Computed values

K₃Ag₃BiP (potassium silver bismuth phosphide) (R3m) by SevenNet-0 (machine-learned potential) => mean atomic volume 31.2 Å3/atom
In₂BNSb₂ (Cm) by r2SCAN+SOC => mean atomic volume 22.0 Å3/atom
Ga₃BNAs₃ (Cm) by DFT-PBEsol => mean atomic volume 17.4 Å3/atom
SnSO (P2₁2₁2) by rVV10 => mean atomic volume 19.7 Å3/atom
ordered In₀.₂Ga₀.₈P (R3m), +1% [0001] uniaxial strain by MACE-MPA-0 (machine-learned potential) => mean atomic volume 22.2 Å3/atom
GaAl₂BN₄ (I-4), at 9 GPa by PET-OMat-S (machine-learned potential) => mean atomic volume 9.2 Å3/atom
Hg2Zn2S3Se (P3m1) by DFT-PBEsol => mean atomic volume 22.9 Å3/atom
SrRh2As2 (P3221) by DFT-PBEsol => mean atomic volume 20.0 Å3/atom
Cd₄ZnSeTe₄ (I-4m2), -1.5% biaxial strain parallel to (001) by PET-MAD-S 1.6 (machine-learned potential) => mean atomic volume 32.1 Å3/atom
CdZnS2 (P3m1), +2% biaxial strain in the (0001) plane by MACE-MPA-0 (machine-learned potential) => mean atomic volume 23.8 Å3/atom
ZrAl (P4/mmm) by DFT-PBEsol => mean atomic volume 18.8 Å3/atom
LaFe₂C₂ (lanthanum iron carbide) (I4/mmm), +1.5% biaxial strain parallel to (001) by MS1 => mean atomic volume 12.4 Å3/atom